## SrCaPo2 in No. 166
HSE results
calculated direct gap Eg^dir: 2.40 eV
calculated band gap with SOC: 1.27 eV
calculated direct band gap with SOC: 1.58 eV